Crystal, Space group, Case, Theory, Remark, Ionization potential (IP) [eV]
InTaS₂Se₂, P2₁/c, "(001) facet, 9.5 Å thin film", r²SCAN, -, 5.09
ordered Cd₀.₅Zn₀.₅S, R3m, "(112̄0) facet, 7.9 Å thin film", GGA-PBE, -, 6.07
GaTaO₄, I4₁/amd, "(110) facet, 4.5 Å thin film", r²SCAN+D3(BJ)+SOC, -, 8.38
TiSnS₄, -, "film with its surfaces parallel to the (110) planes, ~8 Å thick, indexed on the ordered crystal's axes, outermost S replaced by Se", HSE, -, 6.55
GeSb₂Te₄, R3m, "2D form, thickness 1 layer", rev-vdW-DF2, doubtful, 5.31
Ga2PAs, R3m, "(11-20) surface, 9.7 Å film", DFT-LDA, -, 5.26
Sb₂SeTe₂, R3̄m, "2D form, 3 ML", PBE+D3(BJ), doubtful, 4.54
ZrSn₂S₆, -, 2D form, r²SCAN, -, 6.98